HSE gives NdBiO2Cl2 (space group P4mm, No. 99) (remark: 4f levels left out) a computed VBM–CBM gap of 3.7 eV. r²SCAN gives MnCo5Al6 (space group Cmmm, No. 65) a total magnetic moment per atom of 0.1 μB per atom.